## glassy Al₂O₃-SiO₂-SrO (43.9 mol% Al₂O₃ and 11.5 mol% SrO, balance SiO₂)
r²SCAN results
remark: a learned potential made the glass
formation energy: -3.080 eV atom⁻¹